First-principles data

formula, system, theory, remark, electron affinity [eV]
MoWS4, "sheet, +6% biaxial strain in its plane", PBE, -, 5.05
AlNbAs2Cl2, "sheet, on the lattice of AlNbAs2Br2", PBEsol, doubtful, 4.96
SnS, sheet, optB86b-vdW, -, 3.31
BiSbTe₃, atomically thin sheet, PBE, -, 4.41
InGaTe2, sheet, r2SCAN, doubtful, 3.96
HfPtSSe₃, "atomically thin sheet, under an in-plane biaxial strain of +2%", PBE, doubtful, 4.81
CuF₂, "atomically thin sheet, under an in-plane biaxial strain of +1.2%", HSEsol, -, 5.20
NbS₂I₂, atomically thin sheet, PBEsol, -, 3.98